Si(100)(2×1)-F, one F atop each dimer atom, etch step (*Si)GeF3 → *SiF + GeF2(g) (GeF2 leaving; once the site has reacted with 2 F2; Ge in place of the reacting Si atom), 1.18 nm² cell | r²SCAN+rVV10 | new Si–F bond length in the product: 1.61 angstrom